First-principles data

formula; symmetry; theory; phonon free energy F_ph(50 K) [meV atom⁻¹]; phonon free energy F_ph(100 K) [meV atom⁻¹]; phonon free energy F_ph(200 K) [meV atom⁻¹]; phonon free energy F_ph(298 K) [meV atom⁻¹]; phonon free energy F_ph(600 K) [meV atom⁻¹]; phonon free energy F_ph(1000 K) [meV atom⁻¹]
YScO3 (yttrium orthoscandate); Ibca, No. 73; r2SCAN meta-GGA; 64; 63; 56; 41; -42; -207
TiO; P-62m; r2SCAN+U; 71; 71; 66; 53; -19; -170
BaZnSnF6; P3; r2SCAN meta-GGA; 37; 33; 15; -13; -140; -368
Cu2MgSe4Si; Pmn21, No. 31; r2SCAN meta-GGA; 33; 28; 8; -22; -158; -397
HfPd4Sb4Ti2; I-42m, No. 121; r2SCAN meta-GGA; 28; 24; 4; -27; -167; -411
K2GeF6; P-3m1; r2SCAN meta-GGA; 50; 47; 32; 9; -102; -307
IrPTe; P21/c; r2SCAN meta-GGA; 41; 39; 24; 0.0; -115; -325
Ba5Br2O9Ru2; P63/mmc, No. 194; r2SCAN meta-GGA; 46; 43; 25; -1; -122; -340
N8ScZr6; Fm-3m, No. 225; r2SCAN meta-GGA; 66; 65; 58; 43; -38; -201
CuPt-ordered AsIn2P; -; r2SCAN+rVV10; 32; 27; 6; -25; -164; -407
Ag3GeS2Se2; C2, No. 5; r2SCAN meta-GGA; 26; 19; -8; -45; -203; -472
NbO6ScSn; P42nm, No. 102; r2SCAN meta-GGA; 69; 68; 61; 46; -34; -196
HfNi2O6Sn; R3, No. 146; r2SCAN+U; 66; 64; 56; 41; -43; -211
GaTaO4 (gallium orthotantalate); Pnc2, No. 30; r2SCAN meta-GGA; 71; 70; 62; 47; -33; -195
O4Sc2Zn; Fd-3m, No. 227; r2SCAN meta-GGA; 66; 65; 58; 43; -37; -200
Cs3Ac3ThSe8; R-3m; r2SCAN+rVV10; 17; 8; -23; -66; -242; -536